Calculated properties

Formula & Case & Functional & Result \\
\hline
the reactant complex of the gas-phase abstraction Ta(CH3O)5 + Cl → Ta(CH3O)4(HCHO) + HCl & doublet & ωB97X-D3(BJ) & C-H internuclear distance for the bond broken in going from reactants to products 1.10 Å; C-H MBO (bond broken on reaction) 0.96; d(Cl–H) for the bond formed by the reaction 2.75 Å; Mayer bond order of the Cl–H bond formed in the reaction 0.00 \\
prereactive complex in the gas-phase abstraction reaction of Ta(CH$_{3}$O)$_{5}$ with NH$_{2}$ forming Ta(CH$_{3}$O)$_{4}$(HCHO) and NH$_{3}$ & spin-1/2 state & ωB97X-D3(BJ) & C-H internuclear distance for the bond broken in going from reactants to products 1.11 Å; C-H MBO (bond broken on reaction) 0.97; d(N–H) for the bond formed by the reaction 3.10 Å; Mayer bond order of the N–H bond formed in the reaction 0.00 \\
reactant complex of the gas-phase abstraction Ti(N(CH3)2)2Cl2 + NH2 → Ti(CH3NCH2)(N(CH3)2)Cl2 + NH3 & spin-1/2 state & ωB97X-D3(BJ) & C-H internuclear distance for the bond broken in going from reactants to products 1.10 Å; C-H MBO (bond broken on reaction) 0.94; d(N–H) for the bond formed by the reaction 2.64 Å; Mayer bond order of the N–H bond formed in the reaction 0.00 \\
gas-phase abstraction Sb(N(CH$_{3}$)$_{2}$)3 + H → Sb(CH$_{3}$NCH$_{2}$)(N(CH$_{3}$)$_{2}$)2 + H$_{2}$ & - & ωB97X-D3(BJ) & C–H bond distance (reacting bond, first reactant) 1.11 Å; MBO of the reacting C–H bond in reactant 1 0.95; Hirshfeld charge of Sb in the first reactant 0.45 e; reaction-centre C charge in the first reactant by Hirshfeld partitioning -0.08 e \\
the gas-phase abstraction Ru(Me-amd)2(CO)2 + OH → Ru(CH3NC(CH3)NCH2)(Me-amd)(CO)2 + H2O & Me-amd: N,N'-dimethylacetamidinate & ωB97X-D3(BJ) & C–H bond distance (reacting bond, first reactant) 1.10 Å; MBO of the reacting C–H bond in reactant 1 0.96; Hirshfeld charge of Ru in the first reactant 0.42 e; reaction-centre C charge in the first reactant by Hirshfeld partitioning -0.07 e \\
entrance-channel complex of the gas-phase AlH(CH$_{3}$)$_{2}$ + Br → AlH(CH$_{2}$)(CH$_{3}$) + HBr abstraction & spin-1/2 state & ωB97X-D3(BJ) & C-H internuclear distance for the bond broken in going from reactants to products 1.09 Å; C-H MBO (bond broken on reaction) 0.95; d(Br–H) for the bond formed by the reaction 3.42 Å; Mayer bond order of the Br–H bond formed in the reaction 0.00 \\
gas-phase abstraction Rh(Me-amd)(CO)$_{2}$ + O → Rh(CH$_{3}$NC(CH$_{2}$)NCH$_{3}$)(CO)$_{2}$ + OH & Me-amd: N,N'-dimethylacetamidinate & ωB97X-D3(BJ) & C–H bond distance (reacting bond, first reactant) 1.10 Å; MBO of the reacting C–H bond in reactant 1 0.94; Hirshfeld charge of Rh in the first reactant 0.22 e; reaction-centre C charge in the first reactant by Hirshfeld partitioning -0.10 e \\
transition state of the gas-phase abstraction Si(CH3)3(N(CH3)2) + CF3 → Si(CH2)(CH3)2(N(CH3)2) + CHF3 & S = 1/2 pathway & ωB97X-D3(BJ) & length of the breaking C–H bond 1.30 Å; Mayer bond order of the scissile carbon–hydrogen bond 0.59; interatomic distance R(C-H) of the incipient bond 1.40 Å; Mayer bond order of the incipient C···H bond 0.44 \\